We ran mBEEF on a 2D form of monoclinic platinum palladium selenide PtPd₃Se₈ [C2/m] (thickness of 2 layers) and found that its density of electronic states g(E) within roughly 0.2 eV on either side of the Fermi level is 0.267 states/eV per atom.

When a sheet of MnAlTe4 [P2/m] (1 layer) is calculated with PBEsol+DMFT, the maximum long-time d-shell magnetic moment in the paramagnetic phase is 3.213 μ_B and the max. instantaneous d moment is 3.422 μ_B.

We ran HSE06 on tetragonal intermetallic ZrPd₁₄Bi [P4/mmm] and found that its density of electronic states g(E) within roughly 0.4 eV on either side of the Fermi level is 0.602 states/eV per atom.

We ran r2SCAN+rVV10 on a niobium atom occupying a molybdenum lattice site in hexagonal tin tungsten molybdenum sulfide SnW₂MoS₈ [P6̄m2] (sublattice concentration 1/4) and found that its calculated energy gap between occupied and unoccupied states is 0.000 eV.

We ran PBEsol on rhombohedral intermetallic CoPdNi₃ [R3m] and found that its K0 is 223 GPa.

We ran PBEsol on FeRh2Pt [I-4m2] and found that its density of electronic states g(E) within roughly 0.2 eV on either side of the Fermi level is 1.168 states/eV per atom, its Fermi-surface average of vF is 2.760 10⁵ m/s, its electron spin polarization in an energy window around EF is 0.08 % and its largest local spin magnetic moment μ_spin is 2.921 μ_B.

We ran r2SCAN on the (101) surface of tetragonal intermetallic MgTa₄Rh₅ [P4/mmm] (11.4 Å thick) and found that its calculated electronic band gap is 0.00 eV.

When the (101) surface of tetragonal intermetallic ScCr₂Ga₄ [I4/mmm] (11.8 Å thick) is calculated with r2SCAN+rVV10, the density of electronic states g(E) within roughly 0.2 eV on either side of the Fermi level is 0.525 states/eV per atom and the electron spin polarization in an energy window around EF is -14.18 %.

When a neutral Si vacancy in Y6Si2PTe3 [C2/m] (36-atom cell, from the pure elements) is calculated with r2SCAN, the defect formation enthalpy ΔHf is 2.56 eV.

When the (101) surface of tetragonal sodium thallium oxide NaTlO₂ [I4₁/amd] (8.5 Å thick) is calculated with LDA, the ionization potential (IP) is 5.07 eV.

We ran optB88-vdW on the (110) surface of rock salt GaN (7.5 Å thick) and found that its E_vac − EF is 4.85 eV. Experimentally, GaN (P63mc) has a work function of 4.1 eV.

When the (110) surface of orthorhombic Se [Cmcm] (8.7 Å thick) is calculated with PBEsol (remark: doubtful), the density of electronic states g(E) within roughly 0.2 eV on either side of the Fermi level is 0.532 states/eV per atom.

We ran r2SCAN on the neutral magnesium vacancy in tetragonal magnesium indium selenide MgIn₂Se₄ [P4̄2m] (simulation box of 28 atoms) and found that its net spin magnetisation per cell is 2 μ_B and its largest local spin magnetic moment μ_spin is 0.353 μ_B.

We ran PBEsol on monoclinic Ca₃Y₃P₃Te₂S [Cm] and found that its longitudinal sound velocity vl (polycrystalline) is 5.252 km s⁻¹, its transverse acoustic velocity vT in polycrystalline form is 3.122 km s⁻¹ and its θD^el is 351.5 K.

When the (100) surface of LaZr2Ga2 [I4/mmm] (8.5 Å film) is calculated with r2SCAN, the specific surface energy is 1.51 J/m^2.

We ran PET-MAD-S 1.6 (machine-learned potential) on the neutral sulfur vacancy (site 1 of 2) in trigonal NbMo₃S₂Se₆ [P3m1] (36-atom supercell, elemental reference states) (remark: doubtful: it includes the strain energy of another functional's geometry) and found that its defect formation enthalpy ΔHf is 3.18 eV.

When 1T-SiTe₂ is calculated with rSCAN, the density of electronic states g(E) within roughly 0.4 eV on either side of the Fermi level is 0.389 states/eV per atom.

When Mo2W2PdPt7 [Pmm2] is calculated with PBEsol, the density of electronic states g(E) within roughly 0.4 eV on either side of the Fermi level is 0.551 states/eV per atom and the MoWPt₄–MoWPd₄ mixing energy (Pmmn endmembers as reference) is -4.727 meV/atom.

We ran r2SCAN on the (100) surface of tetragonal intermetallic SrZnIn₂Sn [I4mm] (9.5 Å thick) and found that its E_vac − EF is 3.94 eV.

We ran rMGGAC on the (110) surface of HfNi2Ga [Fm-3m] (8.5 Å film) and found that its E_vac − EF is 4.13 eV.

We ran LDA on Zn2BiSbN4 [Pmn21] (remark: doubtful: it includes the strain energy of another functional's geometry) and found that its E_form is 0.00 eV/atom.

We ran r2SCAN on the neutral germanium vacancy (next to 2 Ge and 2 Sn) in tetragonal ordered Sn₀.₂₅Ge₀.₇₅ [I4̄2d] (simulation box of 32 atoms) and found that its density of electronic states g(E) within roughly 0.4 eV on either side of the Fermi level is 0.187 states/eV per atom.

We ran r2SCAN on the (001) surface of cubic sodium niobium selenide Na₃NbSe₄ [I4̄3m] (18.4 Å thick) and found that its specific surface energy is 0.22 J/m^2.

We ran HSE06+D3(BJ) on a neutral C vacancy in HgC4N2H4Br2 [C2/m] (26-atom cell) and found that its calculated widest band gap in the vicinity of the Fermi level is 1.935 eV, its calculated energy gap between occupied and unoccupied states is 1.935 eV and its largest local spin magnetic moment μ_spin is 0.749 μ_B.